Simulation summary

L10 NiPt (P4/mmm), aluminum substitutional on nickel, 1 of 16 replaced; SevenNet-l3i5 (machine-learned potential); substitution energy E$_{sub}$: -2.4 eV
WRh$_{3}$(100) slab (I4/mmm), film thickness 7.6 Å; GGA-PBEsol; density of states N(E) averaged over approximately E$_{F}$ ± 0.2 eV: 1.020 states/eV per atom
La$_{5}$PAs$_{4}$(100) slab (Immm), film thickness 4.3 Å; HSE03+SOC (remark: doubtful: this k-mesh is coarse for a metal); valence band maximum below the vacuum level: 3.6 eV
Cd5S3Se2 (Immm), (100) surface, 5.8 Å film; LDA (remark: doubtful: it includes the strain energy of another functional's geometry); surface formation energy: 0.9 J/m^2
Co3Si (Pmmn), (100) surface, 7.9 Å film; HSEsol; density of states N(E) averaged over approximately E$_{F}$ ± 0.2 eV: 0.189 states/eV per atom; electron spin polarization in an energy window around E$_{F}$: 38.21 %; maximum local spin moment: 1.917 μ_B
Hf$_{2}$ZrNb$_{2}$S$_{10}$ (P3m1), neutral lithium at an interstitial site, 45-atom simulation cell, with respect to the elemental phases; r2SCAN+D3(BJ); formation energy: -2.0 eV
Zr2InN, (11-20) film, about 10 Å thick (on the ordered crystal's own axes); SG4; work function: 3.2 eV
AuCuSi2 (P2/m); r²SCAN; density of states N(E) averaged over approximately E$_{F}$ ± 0.4 eV: 0.147 states/eV per atom
Mn$_{2}$CoO$_{6}$ (P-31m), freestanding sheet, layer number N = 1; HSE03; maximum local spin moment: 3.024 μ_B
Be$_{2}$Zn$_{3}$SSe$_{4}$ (I-4m2); r2SCAN+rVV10; volume: 20 Å³/atom
CoNi$_{2}$Cu(11-20) slab (R-3m), film thickness 4.9 Å; r²SCAN; net magnetic moment μ: 0.9 μ_B/atom
Ti$_{3}$Sn(100) slab (I4/mmm), film thickness 4.0 Å; r2SCAN+D3(BJ); surface formation energy: 2.0 J/m^2
SnGe$_{2}$Se$_{2}$Te(010) slab (Cmc2$_{1}$), film thickness 9.1 Å; LDA; valence band maximum below the vacuum level: 4.8 eV
monoclinic Sn4Ge4TeSSe6 (Pm, #6); HSE06; E$_{f}$: -0.2 eV per atom
Sb$_{2}$Te$_{2}$Se$_{3}$ (C2/m); rev-vdW-DF2 (remark: doubtful); a: 13.19 Å; b-axis length: 3.985 Å; c lattice constant: 8.506 Å; β (conventional cell): 104.5 °; average distance between Se and its 2 nearest neighbours: 2.757 Å
Ni3P, (001) film, about 10 Å thick, with Pt for the outermost Ni; GGA-PBEsol; mean nearest-neighbor separation: 2.223 Å; z$_{max}$ − z$_{min}$ of the atomic positions: 9.105 Å; distance from a substituted site to the nearest host atom in the film: 2.300 Å